Calculated properties

1. LaLiSTe (R-3m): DFT-r2SCAN calculated density 4.542 g/cm3, mean nearest-neighbour distance 2.827 Å, lattice constant a 4.715 Å, c lattice constant 34.81 Å, mean bond length between the La site and its 4 nearest neighbours 2.851 Å
2. Sn2Zn2Se3Te (Cm): DFT-r2SCAN calculated density 5.362 g/cm3, mean nearest-neighbour distance 2.573 Å, lattice constant a 15.65 Å, b 4.112 Å, c lattice constant 7.137 Å, β (conventional cell) 98.77 deg
3. K₃Li₂I₅ (potassium lithium iodide) (Imm2): DFT-r2SCAN calculated density 3.183 g/cm3, mean nearest-neighbour distance 3.052 Å, lattice constant a 4.506 Å, b 23.05 Å, c lattice constant 7.692 Å, mean bond length between the K site and its 8 nearest neighbours 3.756 Å
4. BaPb₃Sb₂O (I4mm): DFT-HSE06 calculated density 8.024 g/cm3, mean nearest-neighbour distance 2.785 Å, lattice constant a 4.964 Å, c lattice constant 17.11 Å, average distance between each Pb atom and its closest neighbour 2.692 Å
5. antifluorite Li₂S: DFT-r2SCAN calculated density 1.662 g/cm3, mean nearest-neighbour distance 2.461 Å, lattice constant a 5.684 Å, mean bond length between the Li site and its 4 nearest neighbours 2.461 Å [expt.: density = 1.64 g/cm³, a = 5.72 Å (cF12)]
6. Pt₃Pd₃Ag₃AlIn₂ (Cmm2): DFT-PBEsol calculated density 12.93 g/cm3, mean nearest-neighbour distance 2.693 Å, lattice constant a 4.199 Å, b 12.57 Å, c lattice constant 7.225 Å, mean bond length between the Al site and its 12 nearest neighbours 2.773 Å
7. Lu₂N (lutetium nitride) (I4₁/amd): DFT-r2SCAN calculated density 10.82 g/cm3, mean nearest-neighbour distance 2.349 Å, lattice constant a 4.685 Å, c lattice constant 10.18 Å, mean bond length between the Lu site and its 3 nearest neighbours 2.357 Å
8. SAt (P-1): r2SCAN+D3(BJ) calculated density 5.262 g/cm3, mean nearest-neighbour distance 2.398 Å, lattice constant a 4.590 Å, b 5.953 Å, c lattice constant 6.265 Å, average distance from the S site to its first coordination shell 2.061 Å